First-principles data

## manganese rhodium antimonide Mn₂Rh₃Sb (P3̄m1, no. 164), under biaxial strain of +3% in the (0001) plane, other dimensions fixed
DFT-r2SCAN results
electronic DOS in a window of about ±0.2 eV centered on the Fermi energy: 0.306 states/eV per atom
spin polarization P close to the Fermi level: 75.36 %
maximum local spin moment: 4.086 Bohr magnetons
E_strained − E_unstrained: 33.25 meV per atom
direction-averaged in-plane stress σip (positive for tension): 10.93 GPa